First-principles data

When a surface Al atom (bonded to 5 O, and to O of the adsorbate; 1.9 Å below the adsorbate-free surface's top heavy atom) beside intact adsorbed SiMe3(OEt) on am-Al₂O₃ with a surface OH concentration of 7.2 per nm² (adsorbed at an areal density of 0.90/nm²) is calculated with HSE06 ΔSCF on r2SCAN+rVV10 geometries (remark: its lab check passed, but had no case like this; one small patch, and a learned potential made the glass; the surface is metastable, as it has a lower form; its calibration, in a metal, may not carry over), the core-level Al 2p3/2 binding energy (from the vacuum level of the adsorbate-free surface, calibrated to one measured line) is 79.95 eV.